We ran HSE06 on r2SCAN+rVV10 geometries on the polar Ab Bc configuration of parallel bilayer BN (at -1% biaxial strain, sites lettered from the bottom, anions in capitals) (remark: not checked against measurements) and found that its difference in mean electrostatic potential at the atomic sites (upper layer minus lower) is 101.4 mV. We ran HSE06 on r2SCAN+rVV10 geometries on bilayer ZrSe₂ (antiparallel, AbC AcB stacking) (under a vertical pressure of 8 GPa, sites lettered from the bottom, anions in capitals) (remark: not checked against measurements) and found that its difference in mean electrostatic potential at the atomic sites (upper layer minus lower) is 35.5 mV. When two-layer InSe in parallel orientation (lower layer AbbA, upper layer BccB) (sites lettered from the bottom, anions in capitals) is calculated with HSE06 on r2SCAN+rVV10 geometries (remark: not checked against measurements), the difference in mean electrostatic potential at the atomic sites (upper layer minus lower) is 0.1 mV. We ran HSE06 on r2SCAN+rVV10 geometries on a parallel bilayer of WSi2N4 in AbBcBbA BcCaCcB stacking (sites lettered from the bottom, anions in capitals) (remark: not checked against measurements) and found that its difference in mean electrostatic potential at the atomic sites (upper layer minus lower) is 126.1 mV. We ran HSE06 on r2SCAN+rVV10 geometries on a bilayer of α-In2Se3-type In2S3 (fourfold side down) on α-In2Se3-type In2S3 (fourfold side up) in AcBbA BcCaB stacking (sites lettered from the bottom, anions in capitals) (remark: not checked against measurements; a layer's own planes slip at some shifts, so it may keep its form only by symmetry) and found that its difference in mean electrostatic potential at the atomic sites (upper layer minus lower) is 21.7 mV. When monolayer α-In₂Se₃ (tetrahedral side down) atop monolayer α-In₂Se₃ (tetrahedral side up) in the AcBbA BcCaB arrangement (under a vertical pressure of 0.5 GPa, sites lettered from the bottom, anions in capitals) is calculated with rev-vdW-DF2 with spin-orbit coupling (remark: not checked against measurements; a layer's own planes slip at some shifts, so it may keep its form only by symmetry), the difference in mean electrostatic potential at the atomic sites (upper layer minus lower) is -13.1 mV. When the Ga₂Se₃/Ga₂Se₃ bilayer with α-In₂Se₃-type layers, sixfold sides facing each other and stacking sequence AbBcA BaCcB (sites lettered from the bottom, anions in capitals) is calculated with HSE06 on r2SCAN+rVV10 geometries (remark: not checked against measurements), the difference in mean electrostatic potential at the atomic sites (upper layer minus lower) is 29.0 mV. When bilayer SnS₂ (antiparallel, AbC AcB stacking) (under a vertical pressure of 1 GPa, sites lettered from the bottom, anions in capitals) is calculated with HSE06 on r2SCAN+rVV10 geometries (remark: not checked against measurements), the difference in mean electrostatic potential at the atomic sites (upper layer minus lower) is 10.9 mV.